With r2SCAN+rVV10 with HSE06 band edges, we obtain for niobium at the germanium position in cristobalite-like germanium diselenide [#122] (dopant-favourable growth limit, (Δμ_Nb, Δμ_Ge) = (-2.18, -0.06) eV with respect to the elements) (remark: an unsure finite-size correction; not checked against measurements) an E_f(q = -4, E_F = E_VBM) of 9.99 eV and an E_f(q = -5, E_F = E_VBM) of 12.65 eV.
With HSE06, we obtain for Pt on C's site in C [Fd-3m] (charge -1, spin 3/2, about Td symmetry, nucleus: C with 4 C at 1.52 to 1.54 Å, 5.06 Å from the atom with the most spin, mean of 12 alike) an A(¹³C) principal value (smallest in magnitude) of 1.24 MHz, an intermediate-magnitude principal value of the ¹³C hyperfine tensor of 1.33 MHz, a principal ¹³C hyperfine coupling constant of largest magnitude of 2.34 MHz and a core-polarization contribution to the ¹³C isotropic hyperfine coupling constant of -0.24 MHz.
With DD-PBE0 on HSE06 geometries, we obtain for Au on Al's site in alpha-Al2O3 [R-3c] (charge -1, spin 1/2, about C1 symmetry, nucleus: O with 3 Al at 1.77 to 1.88 Å and 1 Au at 2.15 Å, 2.15 Å from the atom with the most spin) a ¹⁷O A_iso of 7.21 MHz, a ¹⁷O dipolar hyperfine coupling T (A∥ = a_iso + 2T) of 1.12 MHz, an electric quadrupole interaction constant eQV_zz/h of O-17 of 2.05 MHz and a ∫(ρ↑ − ρ↓) dV over the atom's Voronoi cell of -0.007 electrons.
Calculations on randomly distributed substitutional Cu on Ru sites in Ru (ruthenium) [#194] (defect-to-lattice-site ratio 3.1:100, frozen ions, orientationally averaged) with r2SCAN + Kubo-Greenwood on PBEsol geometries yield a residual electrical resistivity of 13.2 micro-ohm cm and a residual resistivity per unit defect concentration of 4.2 μΩ cm per % of sites.